Simulation summary

| formula | space group | case | method | remark | result |
|---|---|---|---|---|---|
| α-trigermanium tetranitride | - | N-site C (site 3 of 4), 1 out of 16 | DFT-LDA | - | computed E_gap (HOMO-LUMO) 0.340 eV |
| sodium silver oxide (NaAgO) | I4/mmm | (110) surface plane, thickness t = 6.6 Å | PET-OMAD-S+D3(BJ) (machine-learned potential) | - | specific surface energy 0.62 J m-2 |
| HfMoN2 | P-6m2 | - | GGA-PBE | - | incompressibility 287 GPa |
| Ge2SiC | P3m1 | (11-20) surface, 7.0 Å film | GGA-PBEsol | - | ionization potential (IP) 4.57 eV |
| galena (lead monosulfide) | - | S-site Br, 1 out of 16 | r²SCAN | doubtful | ΔE_sub 0.33 eV |
| carborundum | C2/m | - | r²SCAN | - | lattice parameter along the a axis 10.14 Å; unit-cell parameter b 3.095 Å; c-axis length 5.589 Å |
| zirconium molybdenum nitride (ZrMoN₂) | P6̄m2 | N-site O, 1 out of 18 | GGA-PBE | - | lattice parameter along the a axis 3.049 Å; c-axis length 5.541 Å; average bond length at the dopant site (7 nearest neighbors) 2.423 Å; change in average atomic volume 1.200 % |
| MgHg2Zn3O6 | C2 | (100) surface, 10.1 Å film | GGA-PBE | - | ionization potential (IP) 5.88 eV |
| BC₇Li₈ | C2/m | long dopant–dopant distance | DFT-LDA | - | computed largest energy gap near the Fermi level 1.751 eV; computed E_gap (HOMO-LUMO) 0.346 eV |
| Na2Se3 | Cmc21 | (110) surface, 11.6 Å film | PET-MAD-S 1.6 (machine-learned potential) | - | specific surface energy 0.18 J m-2 |
| ordered PbS₀.₈Se₀.₂ | Immm | - | GGA-PBE | - | lowest ω_opt(Γ) (< 0 if imaginary) 12.48 1/cm |
| Au-Ag compound Au₂Ag | P3̄m1 | - | EAM (force field) | - | volume per atom 16.9 A^3/atom |
| niobium diarsenide | C2/m | As-site Si (6-fold site), x_Si = 12.5% | rSCAN | - | computed E_gap (HOMO-LUMO) 0.000 eV |
| hafnium tantalum carbide (HfTa₂C₃) | I4/mmm | (110) surface plane, thickness t = 6.7 Å | GGA-PBE | - | density of states within about 0.2 eV of the Fermi energy 0.214 states/eV per atom |
| Co₃GePdSi₃ | R3 | Ge-site Sb, 1 out of 4 | AM05 | - | density of states within about 0.4 eV of the Fermi energy 0.405 states/eV per atom |
| barium tin sulfide (BaSnS₂) | - | (010)-oriented film, ≈12 Å thick, Ba → Ca substitution at the outermost Ba sites | GGA-PBEsol | - | ionization potential (IP) 4.39 eV |